Computed values

* 4H-SiC, substitutional vanadium on the silicon site next to substitutional arsenic on the silicon site, Si_h–Si_k site pair, M(q = +2) = 0 μ_B, M(q = +1) = 1 μ_B: DD-r2SCAN (remark: the pair isn't bound at some charges; such values missed their lab check) vertical emission energy if radiative (electron capture at charge +2) 2.46 eV, vertical photoionization energy (electron release from charge +1) 3.15 eV, vertical emission energy if radiative (hole capture at charge +1) 0.36 eV, vertical photoionization energy (hole release from charge +2) 1.05 eV
* ordered Hf0.5Zr0.5O2 (No. 7), substitutional carbon on the oxygen site (C_O), O site, 2 Hf + 2 Zr neighbours at a mean 2.19 Å, net moment 0 μB at charge +2 and 1 μB at charge +1, metastable form at charge +1: HISS (remark: it has rearranged away from the named sites; one charge is never the lowest (negative U); such values missed their lab check) vertical emission energy if radiative (electron capture at charge +2) 0.31 eV, vertical photoionization energy (electron release from charge +1) 2.60 eV
* zinc-blende Si0.5Ge0.5 (No. 216), vacancy–phosphorus complex (v_Si–P_Si), chemically ordered alloy, total spin moment of 1 μ_B in the 0 charge state and 2 μ_B in the -1 charge state: DD-r2SCAN (remark: the spin is unsure; the same atoms are lower as another defect; such values missed their lab check) vertical emission energy if radiative (electron capture at charge 0) 0.49 eV, vertical photoionization energy (electron release from charge -1) 0.73 eV, vertical emission energy if radiative (hole capture at charge -1) 0.37 eV, vertical photoionization energy (hole release from charge 0) 0.61 eV
* monoclinic HfO2, oxygen divacancy (v_O–v_O), at O sites with 4 Hf neighbors (average 2.20 Å) and 4 Hf neighbors (average 2.20 Å), spin moment 0 μB in the -2 charge state and 1 μB in the -3 charge state: HISS (remark: the spin is unsure; a lower electronic state was found; the host also self-traps holes; such values missed their lab check) vertical emission energy if radiative (hole capture at charge -3) 5.77 eV
* beta-Ga2O3, vacancy–sulfur complex (v_O–S_O), at O sites with 3 Ga neighbors (average 1.91 Å) and 4 Ga neighbors (average 2.01 Å), spin moment 1 μB in the +3 charge state and 0 μB in the +2 charge state: DD-r2SCAN (remark: one charge is never the lowest (negative U); the same atoms are lower as another defect; the pair isn't bound at some charges; such values missed their lab check) vertical emission energy if radiative (electron capture at charge +3) 3.00 eV
* Si, silicon–aluminum complex (Si_i–Al_Si), total magnetic moment 1 μB for q = +2 and 0 μB for q = +1: DD-r2SCAN (remark: it has rearranged away from the named sites; such values missed their lab check) vertical emission energy if radiative (electron capture at charge +2) 0.93 eV, vertical photoionization energy (electron release from charge +1) 0.95 eV, vertical emission energy if radiative (hole capture at charge +1) 0.19 eV, vertical photoionization energy (hole release from charge +2) 0.21 eV
* zinc-blende ZnS (No. 216), zinc vacancy defect (v_Zn), total magnetic moment 1 μB for q = +1 and 0 μB for q = 0: DD-r2SCAN (remark: such values missed their lab check) vertical emission energy if radiative (electron capture at charge +1) 3.03 eV, vertical photoionization energy (hole release from charge +1) 0.91 eV
* ZnO, substitutional nickel on the zinc site (Ni_Zn), total magnetic moment 3 μB for q = +1 and 2 μB for q = 0: DFT-HSE06 (remark: such energies were too low in their lab check) vertical emission energy if radiative (electron capture at charge +1) 0.58 eV, vertical photoionization energy (electron release from charge 0) 2.40 eV, vertical emission energy if radiative (hole capture at charge 0) 0.15 eV, vertical photoionization energy (hole release from charge +1) 1.96 eV
* tetragonal SrTiO3 (I4/mcm), Ru on Ti's site, net spin 2 μB at charge +2 and 3 μB at charge +1: HISS (remark: depends on the cell's size; may include a distortion of the host itself; such values missed their lab check) vertical emission energy if radiative (electron capture at charge +2) 2.69 eV, vertical photoionization energy (hole release from charge +2) 1.36 eV
* hafnon (HfSiO4), substitutional scandium on the hafnium site (Sc_Hf), total magnetic moment 1 μB for q = 0 and 0 μB for q = -1: DD-r2SCAN (remark: the same atoms are lower as another defect; such values missed their lab check) vertical emission energy if radiative (electron capture at charge 0) 5.85 eV, vertical photoionization energy (hole release from charge 0) 2.73 eV
* monoclinic ZrO2 (No. 14), nitrogen interstitial (N_i), total spin moment of 1 μB in the +4 charge state and 0 μB in the +3 charge state, with a metastable structure in the +3 charge state: DFT-r2SCAN (remark: one charge is never the lowest (negative U); such energies were too low in their lab check) vertical emission energy if radiative (electron capture at charge +4) 2.38 eV
* AlN, aluminum on the nitrogen site (Al_N), total magnetic moment 2 μB for q = +2 and 3 μB for q = +1: DFT-HSE06 (remark: such energies were too low in their lab check) vertical emission energy if radiative (electron capture at charge +2) 1.50 eV, vertical photoionization energy (electron release from charge +1) 3.91 eV, vertical emission energy if radiative (hole capture at charge +1) 1.69 eV, vertical photoionization energy (hole release from charge +2) 4.10 eV